| crystal | space group | system | functional | result |
|---|---|---|---|---|
| RbK2I3 | P-3m1 | neutral iodine vacancy (next to 3 K and 3 Rb), 24 atoms per supercell | MS0 | net spin magnetization integrated over the cell 1 Bohr magnetons; maximum local spin moment 0.009 Bohr magnetons |
| Sr3MnN3 | Cmcm | neutral strontium vacancy (site 2 of 2), 28 atoms per supercell | HSE06 hybrid DFT | computed widest DOS gap near the Fermi level E_F 0.292 eV; computed gap between the highest occupied and lowest unoccupied levels 0.193 eV; net spin magnetization integrated over the cell 0.000 Bohr magnetons; maximum local spin moment 1.831 Bohr magnetons |
| PbZr3O7 | P2_1/m | phosphorus substituting for oxygen (site 6 of 7), substituted fraction x = 1/28 | r2SCAN+rVV10 | net spin magnetization integrated over the cell 1 Bohr magnetons; maximum local spin moment 0.425 Bohr magnetons |
| Ti4AuSiN2 | P-6m2 | neutral Au interstitial, 32-atom cell | r2SCAN meta-GGA | density of electronic states g(E) within roughly 0.4 eV on either side of the Fermi level 0.501 states/eV per atom |
| AgIn3Sn2S8 | R3m | lead substituting for tin (6-fold site), substituted fraction x = 1/4 | r2SCAN meta-GGA | density of electronic states g(E) within roughly 0.4 eV on either side of the Fermi level 0.048 states/eV per atom |
| ZrTa2N | P4/nmm | - | PET-OMat-S (machine-learned potential) | volume 15.5 Å3/atom |
| TiTaCu | P4/nmm | neutral carbon interstitial, 24 atoms per supercell | r2SCAN meta-GGA | density of electronic states g(E) within roughly 0.4 eV on either side of the Fermi level 0.803 states/eV per atom |
| HoH2O2Cl | P21/m | - | r2SCAN meta-GGA | E_f -2.33 eV atom⁻¹ |